HISS run on low quartz (O2Si), N–Li complex (N(O)–Li(i)), N↑ − N↓ equivalent to 1 μB at q = -1 and 0 μB at q = -2, higher-lying local minimum at q = -2 (remark: one charge is never the lowest (negative U); the pair isn't bound at some charges; this method missed its lab check) finished: (-2/-1) thermodynamic transition level above the valence band edge = 8.10 eV, (-2/-1) thermodynamic transition level below the conduction band edge = 0.88 eV
HSE06 run on cubic BAs (F-43m), Cu on B's site, in its lowest form at each charge (remark: the spin is unsure; not checked against measurements) finished: acceptor ionization energy (-1/0) = 0.44 eV, pressure coefficient of the (0/-1) charge transition level with respect to the valence band edge = 0 meV/GPa, pressure coefficient of the energy separation from the (0/-1) level up to the CBM = -6 meV/GPa
HSE06 run on diamond cubic Si (Fd-3m, cubic), As–As complex (As(Si)–As(Si)), spin magnetic moments of 1 and 0 μB in charge states +1 and 0, respectively (remark: it has rearranged away from the named sites; the pair isn't bound at some charges) finished: (0/+1) thermodynamic transition level above the valence band edge = 0.85 eV, donor ionization energy (0/+1) = 0.29 eV
DD-RSH-CAM run on ordered Ga0.125Al0.875N (Cm, monoclinic), Ir dopant on an Al site, atomically ordered alloy, substitution at the 4b Wyckoff site, 4 neighbouring N atoms, average site–N distance 1.89 Å (remark: spin-orbit coupling matters here, and is left out; less sure for a partly filled d or f shell) finished: (+1/+2) thermodynamic transition level above the valence band edge = 1.95 eV, (+1/+2) thermodynamic transition level below the conduction band edge = 4.04 eV, (0/+1) thermodynamic transition level above the valence band edge = 2.61 eV, donor ionization energy (0/+1) = 3.38 eV, acceptor ionization energy (-1/0) = 3.56 eV, (-1/0) thermodynamic transition level below the conduction band edge = 2.43 eV
r2SCAN with HSE06 band edges run on Ta3N5 (Cmcm), Er on Ta's site, on the 4c site with 6 N neighbours at a mean 2.08 Å (remark: a charge may not be stable; 4f levels left out) finished: (+2/+3) thermodynamic transition level above the valence band edge = 0.44 eV, (+2/+3) thermodynamic transition level below the conduction band edge = 1.83 eV, (-2/+2) thermodynamic transition level above the valence band edge = 0.83 eV, (-2/+2) thermodynamic transition level below the conduction band edge = 1.44 eV
HSE06 run on cubic In2O3, Ru dopant on an In site, on In bonded to 6 O at 2.18 Å on average, magnetization 2 μB per cell at charge +1 and 1 μB per cell at charge 0 finished: (0/+1) thermodynamic transition level above the valence band edge = 2.47 eV, donor ionization energy (0/+1) = 0.14 eV
r²SCAN run on beta-N4Si3, Mg–Si complex (Mg(Si)–Si(N)), on N bonded to 3 Si at 1.74 Å on average, magnetization 1 μB per cell at charge +2 and 0 μB per cell at charge +1, not the lowest-energy form at charge +1 (remark: it has rearranged away from the named sites; this method missed its lab check) finished: (+1/+2) thermodynamic transition level above the valence band edge = 2.61 eV, (+1/+2) thermodynamic transition level below the conduction band edge = 2.38 eV
r²SCAN run on hexagonal La2O3 (P-3m1), C on O's site, net spin 0 μB at charge +4 and 1 μB at charge +3, in a metastable form at charge +3 (remark: it has rearranged away from the named sites; one charge is never the lowest (negative U); this method missed its lab check) finished: (+3/+4) thermodynamic transition level above the valence band edge = 2.69 eV, (+3/+4) thermodynamic transition level below the conduction band edge = 1.54 eV
HSE06 run on ordered AlSb0.125As0.875 (F-43m, cubic), Mg dopant on an Al site, ordered alloy, 16e Wyckoff site, mixed As3Sb1 coordination shell, average bond length 2.49 Å (remark: may be too deep; not checked against measurements) finished: acceptor ionization energy (-1/0) = 0.39 eV, (-1/0) thermodynamic transition level below the conduction band edge = 1.27 eV
HSE06 run on luzonite Ga0.75Al0.25As, Ru dopant on a Ga site, alloy with an ordered atomic arrangement (remark: less sure for a partly filled d or f shell) finished: (0/+1) thermodynamic transition level above the valence band edge = 0.71 eV, donor ionization energy (0/+1) = 0.96 eV, acceptor ionization energy (-1/0) = 1.14 eV, (-1/0) thermodynamic transition level below the conduction band edge = 0.53 eV
DD-RSH-CAM run on HfZrO4 (P21), Mn on Hf's site, an ordered alloy (remark: less sure for a partly filled d or f shell; a charge may not be stable; the carriers may be the host's own; this method missed its lab check) finished: (+1/+2) thermodynamic transition level above the valence band edge = 1.10 eV, (+1/+2) thermodynamic transition level below the conduction band edge = 5.62 eV, (-3/-2) thermodynamic transition level above the valence band edge = 6.58 eV, (-3/-2) thermodynamic transition level below the conduction band edge = 0.14 eV
HSE06 run on ZnTe (F-43m), B on Te's site (remark: spin-orbit coupling matters here, and is left out; a charge may not be stable) finished: (0/+1) thermodynamic transition level above the valence band edge = 0.02 eV, donor ionization energy (0/+1) = 2.31 eV